perovskite-type BaTiO₃, fully optimized at 0 GPa, space group R3m, pseudocubic axes chosen so that a ≤ b ≤ c by r²SCAN+rVV10 (remark: this method missed its lab check; the cell is polar, so this may be a frozen ferroelectric's response) => wavenumber of the soft transverse optical phonon polarised along a 176 cm⁻¹, soft-mode frequency ωs in the b direction 176 cm⁻¹, soft-mode frequency along the c axis 176 cm⁻¹, Δε_soft/ε_ion along a 0.15, ratio of the soft-mode dielectric strength to the ionic permittivity along b 0.15, relative weight of the soft mode in the phonon part of the permittivity (E ∥ c) 0.19
amorphous indium-zinc oxide (1:2 In:Zn), O atom (bonded to 1 In and 3 Zn; 2.99 Å from the defect) at an O vacancy holding one H (charge -1; as H on metal; the missing O was bonded to 4 In; nearest metals In at 1.9 Å, In at 2.2 Å, In at 2.3 Å, In at 2.7 Å and Zn at 2.9 Å) by LAK on r²SCAN geometries (remark: such values missed their lab check; a learned potential made the glass; it may ionize in a larger cell; metals trap two of the electrons, and in HSE06 such forms are almost never as stable as charge +1) => ¹⁷O quadrupole coupling C_Q (eQV_zz/h) -3.01 MHz
silicon-I, complex formed by a Bi substitutional and a Si interstitial, charge -1, Cs symmetry, atom: the defect's Si, with 4 Si and 1 Bi as neighbours by r²SCAN (remark: further local modes may be missing) => Einstein wavenumber ν̃_E in the stiffest direction with the remaining atoms held fixed 386 cm⁻¹, Einstein wavenumber along the intermediate principal axis (all other atoms fixed) 320 cm⁻¹, single-atom vibrational frequency in the softest direction with all other atoms frozen 274 cm⁻¹, Einstein frequency along the stiffest axis (all other atoms fixed, 64-site supercell, single k-point) 387 cm⁻¹
CH₃OH on Ni(111) by detailed balance with unit sticking on optB88-vdW//rev-vdW-DF2 (remark: the same calculation in rev-vdW-DF2 missed its lab check on binding energies) => log10 k_des(200 °C) in s⁻¹ 9.8, log10 k_des(300 °C) in s⁻¹ 10.8, log10 k_des(400 °C) in s⁻¹ 11.5
rock-salt magnesium oxide, Cr atom occupying a Mg lattice site, q = +1, 3 unpaired spins, without phonon-carrier scattering by r²SCAN + T-matrix and Boltzmann transport (remark: this method missed its lab check on dopants that give free carriers; the defect's scattering is probably a little low; leaves out scattering by the defect's spin or reorientation) => threshold defect concentration (10% decrease in lattice thermal conductivity κ_lat, 300 K) 1.1e+20 cm⁻³
conversion of adsorbed CH₃C(CH)O and adsorbed oxygen into adsorbed CH₃C(C)O and adsorbed OH on Mo(321) by r²SCAN+rVV10//rev-vdW-DF2 (remark: the same calculation in rev-vdW-DF2 missed its lab check) => activation barrier with respect to the separately adsorbed reactants 1.26 eV
perovskite SrTiO3 with 1 Ba for Sr in 4 formula units, (001) film at -2% biaxial strain, space group Cmm2, pseudocubic axes a ≤ b by PBEsol on r²SCAN+rVV10 geometries (remark: not checked against measurements; for one orientation of the dopants; its symmetry isn't settled) => ⟨Z*aa⟩ of Ti 7.18 e, average Ti Born charge Z* parallel to b 7.16 e, mean cc component of the Born effective charge tensor of Ti 5.72 e, ⟨Z*aa⟩ of O -3.26 e, average O Born charge Z* parallel to b -3.25 e, mean cc component of the Born effective charge tensor of O -2.80 e
splitting of chemisorbed SiCl₂F₂ into adsorbed SiClF₂ and a chlorine adatom on Si-terminated NiSi₂(111) by harmonic transition-state theory on RPBE//rev-vdW-DF2 => log10 of the reverse rate constant in s⁻¹ at 300 °C, per site at unit coverages -2.2, log10 γ at 300 °C, γ = reaction probability per gas-surface collision -14.3
amorphous InGaZnO4 (cooled at 270 K/ps), O atom (neighbours Zn at 1.91 Å (which has 4 O), In at 2.11 Å (5 O), In at 2.15 Å (3 O); 3.48 Å from the defect) at an O vacancy holding one H (charge -1; as H on metal; the missing O was bonded to 2 In and 1 Ga; nearest metals Zn at 1.7 Å, In at 2.0 Å, In at 2.5 Å, Zn at 3.0 Å and Ga at 3.5 Å) by LAK on r²SCAN geometries (remark: such values missed their lab check; a learned potential made the glass; it may ionize in a larger cell; metals trap two of the electrons, and in HSE06 such forms are almost never as stable as charge +1) => ¹⁷O quadrupole coupling C_Q (eQV_zz/h) 4.81 MHz, asymmetry parameter of the nuclear quadrupole interaction 0.44
gas-phase fragmentation of WFCl₄⁺ to F⁺ and neutral WCl₄ by ωB97M-V//ωB97X-D3(BJ) (remark: not checked against measurements) => energy of dissociation at 0 K 12.83 eV
4H-SiC (P63mc), interstitial Ru, 4H polytype, charge +2, atom: Ru with 6 Si at 2.16 to 2.65 Å and 6 C at 2.19 to 2.22 Å, part of the defect by r²SCAN ΔSCF (remark: such values missed their lab check, which had only other elements) => Ru 3d core-level binding energy shift relative to substitutional Ru on the Si site in charge state 0 1.54 eV, initial-state contribution to the Ru 3d core-level shift relative to substitutional Ru on the Si site in charge state 0 1.41 eV, final-state screening term in ΔEB(Ru 3d) relative to Ru_Si(q = 0) 0.13 eV
the aqueous cleavage of the Si-N bond of Si(NHSiH3)2(OH)-NHSiH3 (a cluster model of silicon nitride) by H3PO4 with H3O⁺, 3 further explicit waters, etchant at 1 mol/L, its parts already together, associative path by r²SCAN-D4/SMD//B3LYP-D4 (remark: this method missed its lab check; ωB97M-V's Si-N barriers are far below those from measured etch rates) => ΔG‡ at 25 °C (maximum rise in G from the reactants or any prior minimum) 40.0 kJ/mol, log10(k_Eyring/s⁻¹) per bond at 25 °C with 1 mol/L pre-associated etchant 5.8